Compound  Space group  Case  Functional  Remark  Result
4H-SiC  P63mc  Y on Si's site, 4H polytype, quasi-cubic (k) Si site, charge -1, no free-carrier scattering, 1e20 defects/cm³  HSE06 (partly with r²SCAN force constants) + T-matrix and Boltzmann transport  the same calculation in r2SCAN missed its lab check on dopants that give free carriers; from a small supercell, whose images affect the defect strongly  avg. phonon-defect scattering rate (ΔM only, f = 2 THz) 0.40 ns⁻¹; avg. phonon-defect scattering rate (ΔM only, f = 3 THz) 2.6 ns⁻¹; avg. phonon-defect scattering rate (ΔM only, f = 4 THz) 13 ns⁻¹; avg. phonon-defect scattering rate (ΔM only, f = 6 THz) 260 ns⁻¹; avg. phonon-defect scattering rate (ΔM only, f = 8 THz) 98 ns⁻¹; avg. phonon-defect scattering rate (ΔM only, f = 12 THz) 59 ns⁻¹
β-Ga2O3  C2/m  Fe_Ga center, octahedral Ga site, neutral, 5 unpaired electrons, 1e20 defects/cm³  PBEsol (partly with r²SCAN force constants) + T-matrix and Boltzmann transport  the same calculation in r2SCAN missed its lab check; leaves out scattering by the defect's spin or reorientation; the change in the bonds probably reaches beyond the atoms calculated  avg. phonon-defect scattering rate (ΔM only, f = 1.5 THz) 0.019 ns⁻¹; avg. phonon-defect scattering rate (ΔM only, f = 2 THz) 0.075 ns⁻¹; avg. phonon-defect scattering rate (ΔM only, f = 3 THz) 0.33 ns⁻¹; avg. phonon-defect scattering rate (ΔM only, f = 4 THz) 2.7 ns⁻¹; avg. phonon-defect scattering rate (ΔM only, f = 6 THz) 3.5 ns⁻¹